DFT results

Crystal	Symmetry	System	Theory	Remark	Result
Mo2VTiN4	P3m1	-	PBEsol+DMFT	-	largest long-lived d-shell local moment in the paramagnetic state 0.484 μ_B; largest instantaneous d-shell moment m_inst 1.823 μ_B; mass enhancement m*/m 1.346
PtCoMo6	P4/mmm	-	PBEsol+DMFT	-	largest long-lived d-shell local moment in the paramagnetic state 0.450 μ_B; largest instantaneous d-shell moment m_inst 1.767 μ_B
Al5NiLa3	P-62m	tin substituting for aluminum (6-fold site), 20% Sn doping	PBEsol+DMFT	-	largest long-lived d-shell local moment in the paramagnetic state 0.105 μ_B; largest instantaneous d-shell moment m_inst 1.010 μ_B
NiAs-type CoSb	P63/mmc	(11-20) surface, 7.6 Å film	PBEsol+DMFT	-	largest long-lived d-shell local moment in the paramagnetic state 0.490 μ_B; largest instantaneous d-shell moment m_inst 1.444 μ_B; mass enhancement m*/m 1.567
Cr5P4	I4/m	iron substituting for chromium (12-fold site), 1 of 15 replaced	PBEsol+DMFT	-	largest long-lived d-shell local moment in the paramagnetic state 1.188 μ_B; largest instantaneous d-shell moment m_inst 2.033 μ_B
L12 Pt3Fe	-	rhodium substituting for iron, 1 of 8 replaced	PBEsol+DMFT	not the ground state	largest long-lived d-shell local moment in the paramagnetic state 2.934 μ_B; largest instantaneous d-shell moment m_inst 3.067 μ_B
(110) BiFeO4 surface	I4_1md	4.8 Å thick	PBEsol+DMFT	-	largest long-lived d-shell local moment in the paramagnetic state 2.733 μ_B; largest instantaneous d-shell moment m_inst 3.034 μ_B
AlAgTe2	I-42d	titanium substituting for silver, 1 of 8 replaced	PBEsol+DMFT	-	largest long-lived d-shell local moment in the paramagnetic state 2.719 μ_B; largest instantaneous d-shell moment m_inst 2.849 μ_B
VW3S7Se	Pm	neutral sulfur vacancy (site 2 of 7), calculated in a cell of 24 atoms	PBEsol+DMFT	-	largest long-lived d-shell local moment in the paramagnetic state 0.267 μ_B; largest instantaneous d-shell moment m_inst 1.803 μ_B
T′-Ni3La4O8	-	lithium substituting for nickel (site 1 of 2), 1 of 6 replaced	PBEsol+DMFT	-	largest long-lived d-shell local moment in the paramagnetic state 1.706 μ_B; largest instantaneous d-shell moment m_inst 1.815 μ_B
Ga2RhRu2Mn	C2/m	-	PBEsol+DMFT	not the ground state	largest long-lived d-shell local moment in the paramagnetic state 3.315 μ_B; largest instantaneous d-shell moment m_inst 3.543 μ_B
HfCo6Zn5	-	(010) film, about 12 Å thick ({110} on the underlying cubic axes), with In for the outermost Zn	PBEsol+DMFT	-	largest long-lived d-shell local moment in the paramagnetic state 0.368 μ_B; largest instantaneous d-shell moment m_inst 1.415 μ_B; mass enhancement m*/m 1.630
(100) AuNbHf surface	P4/nmm	6.8 Å thick	PBEsol+DMFT	-	largest long-lived d-shell local moment in the paramagnetic state 0.415 μ_B; largest instantaneous d-shell moment m_inst 1.858 μ_B; mass enhancement m*/m 1.137
NiIr7Fe4	P-3m1	-	PBEsol+DMFT	-	largest long-lived d-shell local moment in the paramagnetic state 1.562 μ_B; largest instantaneous d-shell moment m_inst 2.305 μ_B
MnFe7	Cmmm	(010) surface, 3.9 Å film	PBEsol+DMFT	-	largest long-lived d-shell local moment in the paramagnetic state 2.081 μ_B; largest instantaneous d-shell moment m_inst 2.525 μ_B
AlFe3	Fm-3m	rhenium substituting for iron (next to 8 Fe), 1 of 24 replaced	PBEsol+DMFT	-	largest long-lived d-shell local moment in the paramagnetic state 2.321 μ_B; largest instantaneous d-shell moment m_inst 2.614 μ_B
GaAlFe3Re3	Fmmm	-	PBEsol+DMFT	-	largest long-lived d-shell local moment in the paramagnetic state 2.185 μ_B; largest instantaneous d-shell moment m_inst 2.533 μ_B
VCoGe	F-43m	-	PBEsol+DMFT	-	largest long-lived d-shell local moment in the paramagnetic state 0.022 μ_B; largest instantaneous d-shell moment m_inst 1.847 μ_B
Ti2Ta5C7	R-3m	silicon substituting for carbon (site 1 of 4), 14.3% Si doping	PBEsol+DMFT	-	largest long-lived d-shell local moment in the paramagnetic state 0.037 μ_B; largest instantaneous d-shell moment m_inst 1.497 μ_B
Cr3Ti3HfN7	I4mm	oxygen substituting for nitrogen (site 6 of 7), 14.3% O doping	PBEsol+DMFT	not the ground state	largest long-lived d-shell local moment in the paramagnetic state 3.804 μ_B; largest instantaneous d-shell moment m_inst 3.909 μ_B
VSnS4	Imma	(110) surface, 7.4 Å film	PBEsol+DMFT	-	largest long-lived d-shell local moment in the paramagnetic state 1.648 μ_B; largest instantaneous d-shell moment m_inst 2.197 μ_B
(100) Ni5O8 surface	C2/m	4.5 Å thick	PBEsol+DMFT	not the ground state	largest long-lived d-shell local moment in the paramagnetic state 1.827 μ_B; largest instantaneous d-shell moment m_inst 1.909 μ_B
RhF3	Fd-3m	oxygen substituting for fluorine, 4.17% O doping	PBEsol+DMFT	-	largest long-lived d-shell local moment in the paramagnetic state 0.258 μ_B; largest instantaneous d-shell moment m_inst 1.102 μ_B
Zr2Ni4GaSb	C2/m	-	PBEsol+DMFT	-	largest long-lived d-shell local moment in the paramagnetic state 0.070 μ_B; largest instantaneous d-shell moment m_inst 1.030 μ_B; mass enhancement m*/m 1.188